LiAuCuIn (space group F-43m) | PET-OMat-S (machine-learned potential) | average volume per atom: 15.9 A^3/atom
As2 Ga3 In1 P2 (space group Pmm2), -0.5% biaxial strain in the (001) plane | GLLB-SC | hole conductivity effective mass (directional harmonic mean): 0.169 m0
Al1 Ga1 N3 Sc1 (space group Cm) | PBEsol | ΔEf: -1.23 eV/atom
Fe1 Ni2 O4 (space group Fd-3m), +1% biaxial strain in the (001) plane | PBE (remark: doubtful) | mass density: 5.900 g cm⁻³ | average nearest-neighbor distance ⟨dNN⟩: 1.856 Å | smallest first-neighbour distance of oxygen: 1.804 Å | longest O bond length in the first coordination shell: 2.010 Å | perpendicular strain ε⊥ along the (001) normal: -1.714 %
TaNbC2 (space group P-6m2), -1.6% biaxial strain in the (0001) plane | PW91 | average volume per atom: 11.3 A^3/atom
Pb2MgMoO6 (space group I4/m), -1% biaxial strain in the (001) plane | PBE | hole conductivity effective mass (directional harmonic mean): 0.516 m0 | elastic strain energy: 1.590 meV atom⁻¹ | mean in-plane stress (negative in compression): -1.788 GPa
CaHf2O5 (space group Cmcm) | SevenNet-l3i5 (machine-learned potential) | G_VRH: 54.50 GPa | Young's modulus (Voigt–Reuss–Hill average): 145.4 GPa | Poisson's ratio from the Hill-averaged bulk and shear moduli: 0.334 | polycrystalline P-wave velocity: 5.695 km/s | vt (polycrystal): 2.846 km/s | Debye temperature from elastic constants: 387.9 K
Al1 In1 O6 Sc2 (space group R3) | LAK | hole conductivity effective mass (directional harmonic mean): 1.862 m0